[PBEsol on HSE06 geometries] AlN, defect pair of Al-site Zr and Al-site Zr, charge +1, spin 1/2, about Cs symmetry, nucleus: Al with 4 N at 1.88 to 1.89 Å, 3.19 Å from the atom with the most spin, mean of 2 alike (remark: the isotropic part lacks core polarization): isotropic ²⁷Al hyperfine coupling a = 12.9 MHz, axial ²⁷Al hyperfine coupling b (A∥ = a + 2b) = 0.61 MHz
[PBEsol on HSE06 geometries] alpha-Al2O3 (R-3c), Ca on Al's site next to Ca on Al's site, charge -1, spin 1/2, about C1 symmetry, nucleus: Al with 6 O at 1.85 to 1.98 Å, 2.76 Å from the atom with the most spin (remark: the isotropic part lacks core polarization): isotropic ²⁷Al hyperfine coupling a = -10.2 MHz, axial ²⁷Al hyperfine coupling b (A∥ = a + 2b) = 0.62 MHz